At the r2SCAN level, the (100) face of NaCdGeAs$_{2}$ (P$\bar{1}$, No. 2) shows a surface energy σ of 0.27 J m-2.
At the r2SCAN+rVV10 level, the (10-14) surface of Y2PtSe (R-3m) shows a surface energy σ of 0.95 J m-2.
According to r2SCAN, La$_{2}$HgO$_{2}$S$_{2}$ (P4$_{2}$/nmc, No. 137) has a formation energy per atom of -2.53 eV atom⁻¹.
According to r2SCAN, the (10$\bar{1}$) face of Ba$_{15}$ZnO$_{4}$F$_{24}$ (Cm, No. 8) has a surface energy σ of 0.38 J m-2.
According to r2SCAN+rVV10, AgMgInSe$_{3}$ (I$\bar{4}$2d, No. 122) has a formation energy per atom of -0.81 eV atom⁻¹.
According to r2SCAN, FeCo4Ga (C2/m) has a net magnetic moment μ of 1.65 μ_B/atom.
According to r2SCAN, the (012) surface of Ba7Sr5Mo4N16 (P21) has a surface energy σ of 0.67 J m-2.
According to r2SCAN, V$_{3}$C (Cmcm, No. 63) (spin polarization neglected) has a volumetric mass density of 6.08 g/cm^3, an atomisation energy per atom of 5.75 eV atom⁻¹ and a density of states at the Fermi energy of 0.533 per eV per atom.
According to r2SCAN, SrMg$_{5}$P$_{4}$ (P$\bar{3}$m1, No. 164) has a formation energy per atom of -0.96 eV atom⁻¹.
At the r2SCAN+rVV10 level, Ba$_{2}$MgMoO$_{6}$ (Fm$\bar{3}$m, No. 225) shows a net magnetic moment μ of 0.00 μ_B/atom.
According to r2SCAN, the (100) face of Mg$_{27}$Se$_{26}$S (Fm$\bar{3}$m, No. 225) has an ionization energy of 5.53 eV.
According to the study of a defect (r2SCAN+rVV10, against HSE06's band edges), a nickel interstitial defect (Ni$_{i}$) in W(N$_{3}$)$_{6}$ (P$\bar{3}$, No. 147) has an E$_{form}$ (mid-gap Fermi level, growth conditions favoring the defect) of -0.34 eV and an interstitial formation energy at mid-gap (elemental reference) of -0.34 eV.
At the r2SCAN level, a sulfur interstitial defect (S$_{i}$) in ZrTa$_{2}$C (Cmmm, No. 65) (remark: with one C atom pushed out of its site, with the framework broken) shows an E$_{bind}$ (single S interstitial) of 0.62 eV.
According to HSE06, a neutral S vacancy in PtS (P42/m) (S-rich) has an E$_{form}$ of 4.16 eV.
According to RPA, on RPBE's structures, the (001) face of NbPd$_{6}$Ag (P4/mmm, No. 123) (sites: 1) has a RPA adsorption energy of H of -0.43 eV.
At the r2SCAN level, Sr$_{3}$Cu$_{8}$Sn$_{4}$ (P6$_{3}$mc, No. 186) shows a net magnetic moment μ of 0.00 μ_B/atom.